{"compound": "BiRhBr6", "space_group": "C2", "method": "r2SCAN+rVV10 shifted to the HSE06 gap", "calculated onset above band gap [eV]": 0.28, "onset of direct absorption at 10 per μm [eV]": 3.19, "direct absorption at 589 nm [per μm]": 0.00, "efficiency of an ideal solar cell 0.5 μm thick by direct absorption [%]": 9.8}
{"compound": "CeFeCl6", "space_group": "C2/m", "method": "r2SCAN+U+rVV10 shifted to the HSE06 gap", "calculated onset above band gap [eV]": 0.21, "onset of direct absorption at 10 per μm [eV]": 1.98, "direct absorption at 589 nm [per μm]": 1.3, "efficiency of an ideal solar cell 0.5 μm thick by direct absorption [%]": 22.0}
{"compound": "CuIrTaO6", "space_group": "P4_2nm", "method": "r2SCAN shifted to the HSE06 gap", "calculated onset above band gap [eV]": 0.05, "onset of direct absorption at 10 per μm [eV]": 1.59, "direct absorption at 589 nm [per μm]": 55, "efficiency of an ideal solar cell 0.5 μm thick by direct absorption [%]": 30.5}
{"compound": "NaAc2WO6", "space_group": "R-3", "method": "r2SCAN+U shifted to the HSE06 gap", "calculated onset above band gap [eV]": 0.18, "onset of direct absorption at 10 per μm [eV]": 4.49, "direct absorption at 589 nm [per μm]": 4.9, "efficiency of an ideal solar cell 0.5 μm thick by direct absorption [%]": 9.9}